Simulation summary

According to r2SCAN meta-GGA, the (111) surface of YCu2ScS4 (space group Pm) (remark: may be polar) has a surface energy per unit area of 0.56 J/m2. At the r2SCAN meta-GGA level, the (221) surface of WCo2Rh (space group Cmcm) shows a surface energy per unit area of 2.89 J/m2. At the r2SCAN meta-GGA level, a (10-13)-oriented Ti2InN MAX phase surface shows a surface energy per unit area of 1.73 J/m2. According to r2SCAN meta-GGA, a (11-21)-oriented hexagonal Ti3O surface (space group P6/mmm, hexagonal) has a surface energy per unit area of 2.26 J/m2. According to r2SCAN meta-GGA, a (221)-oriented B2 RhIn surface has a surface energy per unit area of 1.41 J/m2. According to GGA-PBEsol, a (10-14)-oriented rhombohedral TiNbN2 surface (space group R-3m, rhombohedral) has a surface energy per unit area of 1.40 J/m2. At the r2SCAN meta-GGA level, the (100) surface of ZnBeSe2 (space group Pmc21) shows a surface energy per unit area of 0.38 J/m2. At the r2SCAN+U level, the (110) surface of Cu3Al2W2O12 (space group Pn-3) (remark: may be polar) shows a surface energy per unit area of 1.61 J/m2. At the r2SCAN meta-GGA level, the (201) surface of ScNi4As2 (space group P42/mnm) (no spin) shows a surface energy per unit area of 1.57 J/m2. At the r2SCAN+rVV10 level, a (11-22)-oriented trigonal Pt2B surface (space group P-3m1, trigonal) shows a surface energy per unit area of 1.69 J/m2. At the r2SCAN meta-GGA level, a (10-17)-oriented rhombohedral ordered Ge0.5Si0.5 surface (space group R-3m, rhombohedral) shows a surface energy per unit area of 1.22 J/m2. At the r2SCAN+rVV10 level, a (102)-oriented triclinic K8Ag8Mg8HfSn7O32 surface (space group P1, triclinic) shows a surface energy per unit area of 0.88 J/m2. At the r2SCAN meta-GGA level, a (210)-oriented cubic Ti13Mo4Pt15N6 surface (space group Pm-3m, cubic) shows a surface energy per unit area of 2.54 J/m2. According to r2SCAN+rVV10, the (100) surface of YB3O6 (space group Pbcn) has a surface energy per unit area of 0.82 J/m2. At the r2SCAN meta-GGA level, a (110)-oriented tetragonal Ta4MoFe surface (space group P4/mmm, tetragonal) shows a surface energy per unit area of 2.79 J/m2. According to r2SCAN meta-GGA, a (0001)-oriented hexagonal Re3Ir surface (space group P6_3/mmc, hexagonal) has a surface energy per unit area of 3.01 J/m2.